{"formula": "isolated slab with 6 metal-atom layers built from bulk P21/c HfO2 in the (100) orientation", "case": "with 2 HF taken up on each face per 27 Å² cell", "xc": "HSE06 on r2SCAN+rVV10 geometries", "remark": "not checked against measurements", "surface formation energy (mean of both faces, relative to the crystal and free HF at 0 K) [J/m2]": -0.7, "energy measured from the monoclinic (P21/c) bulk and a reservoir of free HF at 0 K [meV per cation]": -205.6, "adsorption energy per HF relative to the bare film (negative if favorable) [eV]": -2.163}
{"formula": "formation of the WF4(AsH3)⁺/O⁻ ion pair in electron collisions with free WOF4(AsH3) molecules", "xc": "B2GP-PLYP-D3(BJ)//ωB97X-D3(BJ)", "remark": "not checked against measurements", "thermodynamic threshold energy at 0 K [eV]": 13.67}
{"formula": "amorphous 1:1:4 indium-gallium-zinc oxide", "case": "Zn atom (bonded to 4 O; 3.77 Å from the defect) at an O vacancy (charge +2; the missing O was bonded to 2 In, 1 Ga and 1 Zn; nearest metals In at 1.9 Å, Zn at 2.0 Å, Ga at 2.4 Å, In at 2.6 Å and Zn at 3.2 Å)", "xc": "LAK on r2SCAN geometries", "remark": "such values missed their lab check; a learned potential made the glass", "⁶⁷Zn quadrupolar coupling constant C_Q [MHz]": 13.4}
{"formula": "gaseous Ir(OMe)", "case": "name: methoxoiridium", "xc": "r2SCAN-D4//ωB97X-D3(BJ)", "remark": "the singlet is spin-contaminated, so the true gap is probably about twice this", "singlet–triplet splitting ΔE_ST (singlet minus triplet, no ZPE) [eV]": 0.23}
{"formula": "SiH3(NiPr2)/freestanding 1L-MoS2 with V_S in the top S plane at a concentration of 1 per 16 sites of that plane", "case": "coverage 0.72 per nm², intact", "xc": "rev-vdW-DF2//r2SCAN+rVV10", "remark": "not checked against measurements", "binding energy to the surface (negative if bound) [eV]": -0.53}
{"formula": "clean TiN (100) facet", "case": "reaction Ru(EtCp)(dmpd) → Ru(EtCp)* + dmpd* (Ru(EtCp)(dmpd) = (2,4-dimethylpentadienyl)(ethylcyclopentadienyl)ruthenium) at a full inhibitor layer of 3-hexyne (bound by hexyne → C6H9* + ½ H2; 2.8 per nm²), 1.78 nm² cell", "xc": "optB88-vdW//r2SCAN+rVV10", "remark": "not checked against measurements; from a constrained structure, not a true saddle", "apparent activation energy relative to the separated reactants [eV]": 4.34, "transition-state energy relative to the adsorbed state [eV]": 5.38, "change in transition-state energy due to the inhibitor (inhibited − uninhibited, most favorable site on each) [eV]": 4.35}
{"formula": "amorphous 10:1:1 indium-gallium-zinc oxide", "case": "hydroxyl's H at an O vacancy holding two H (charge +2)", "xc": "r²SCAN", "remark": "such values missed their lab check, which had only other elements; a learned potential made the glass", "²H nuclear quadrupole coupling constant C_Q (mean absolute value, 4 sites) [MHz]": 0.232, "smallest absolute ²H quadrupole coupling constant C_Q among 4 sites [MHz]": 0.127, "maximum magnitude of the ²H quadrupolar coupling constant C_Q over 4 sites [MHz]": 0.301, "1σ width of the distribution of ²H quadrupolar coupling (C_Q) magnitudes over 4 sites [MHz]": 0.082}
{"formula": "bare Cu(111)", "case": "O atom (bonded to Mo) of intact adsorbed MoOCl4, coverage 1.14 per nm²", "xc": "r2SCAN ΔSCF on r2SCAN+rVV10 geometries", "remark": "its lab check passed, but had no case like this; at best metastable, as a reacted form is lower; a charge-transfer final state, so the main line may lie higher", "O 1s core-electron binding energy (CEBE) from E_F on a scale anchored to one measured line [eV]": 530.89}
{"formula": "amorphous SiO2 with 4.1 OH per nm²", "case": "reaction O-H* + Hf(NMe2)4 → O-Hf(NMe2)3* + HNMe2 (Hf(NMe2)4 = tetrakis(dimethylamido)hafnium) at a full inhibitor layer of butyl(dimethylamino)dimethylsilane (bound by SiMe2(nBu)(NMe2) + H* → SiC6H15* + C2H7N; 2.1 per nm²), less one molecule per cell,, 1.45 nm² cell", "xc": "optB88-vdW//r2SCAN+rVV10", "remark": "not checked against measurements; from a constrained structure, not a true saddle; one patch of a glass that a learned potential made; the slab has a lower form", "apparent activation energy relative to the separated reactants [eV]": -1.33, "transition-state energy relative to the adsorbed state [eV]": 0.11}
{"formula": "the gas-phase dissociative ionization e⁻ + GaMe(NH2)2 → GaMe(NH2) + NH2⁺ + 2 e⁻", "xc": "PBE0-D3(BJ)//ωB97X-D3(BJ)", "remark": "not checked against measurements", "thermodynamic threshold energy at 0 K [eV]": 14.84}
{"formula": "HfZrO4", "sg": "Pc", "case": "W on Hf's site next to a vacancy of Zr, polar orthorhombic phase, Hf and Zr in alternate (001) planes, charge -2", "xc": "r²SCAN", "atoms-in-molecules (AIM) charge of one oxygen atom 0.9 Å from the defect's center [e]": -0.99, "atoms-in-molecules (AIM) charge of one oxygen atom 2.1 Å from the defect's center [e]": -1.23, "atoms-in-molecules (AIM) charge of one oxygen atom 2.2 Å from the defect's center [e]": -1.15, "atoms-in-molecules (AIM) charge of one oxygen atom 2.6 Å from the defect's center [e]": -1.27, "atoms-in-molecules (AIM) charge of one oxygen atom 2.7 Å from the defect's center [e]": -1.26, "atoms-in-molecules (AIM) charge of one oxygen atom 2.9 Å from the defect's center [e]": -1.26}
{"formula": "rocksalt-phase AlN, O on 12.5% of anion sites, compensating cation vacancies on 4.17% of cation sites", "case": "stress-free, Al46N42O6 cell", "xc": "HSE06 on r2SCAN+rVV10 geometries", "remark": "not checked against measurements", "ΔE_v relative to wurtzite (anion alignment) [eV]": -0.22, "CBM offset from the wurtzite phase with alignment at the anions [eV]": 1.34}
{"formula": "TiAl", "sg": "P4/mmm", "case": "S at a vacancy trap on the Ti sublattice", "xc": "RPBE on rescaled r2SCAN geometries", "remark": "not checked against measurements; run without spin, though r2SCAN would give the crystal moments", "log10 of the vacancy concentration per host atom required to trap 50% of the S at 100 °C": -28.8, "log10 of the vacancy concentration per host atom required to trap 50% of the S at 400 °C": -16.5, "log10 of the vacancy concentration per host atom required to trap 50% of the S at 800 °C": -10.8}
{"formula": "L12 Pt3Sn", "sg": "Pm-3m", "case": "r2SCAN structure", "xc": "r2SCAN + SOC", "remark": "the lattice has imaginary phonons at 295 K in one or more functionals", "product of bulk resistivity and electron mean free path, ρ₀λ, for constant mean free path [×10⁻¹⁶ Ω m²]": 37.0}
{"formula": "rutile TiO2", "case": "(110) film clamped to the lattice of RhO2, space group Cmm2, the ideal rutile cell's axes a ≤ b, single domain at 0 K and fixed strain", "xc": "r2SCAN+rVV10 with PBEsol's Born charges and ε∞", "remark": "this method missed its lab check; the cell is polar, so this may be a frozen ferroelectric's response; undoped rutile TiO2 comes out much too soft", "average total (electronic + ionic) dielectric constant": 156, "static dielectric constant perpendicular to the film": 231, "static dielectric constant ε_0 in the a direction": 169, "zero-frequency dielectric constant for E ∥ b": 169, "static permittivity ε_c": 131}
{"formula": "interstitial In in amorphous Si4O5N2", "case": "charge +1, mean over cells' lowest sites", "xc": "r²SCAN", "remark": "this method missed its lab check; a learned potential made the glass", "separation of the indium atom from its closest neighbor [Å]": 2.51}